First-principles data

C$_{10}$H$_8$FNO$_2$S in P$\bar{1}$, #2 was studied in r2SCAN+rVV10 shifted to the HSE06 gap, where its long-wavelength refractive index equals 1.74, its optical permittivity ε$_{opt}$ equals 3.04, its index of refraction at 589 nm equals 1.78, its optical birefringence (λ → ∞) equals 0.285, its birefringence value (Δn) at λ = 589 nm equals 0.312 and its Abbe's number equals 29.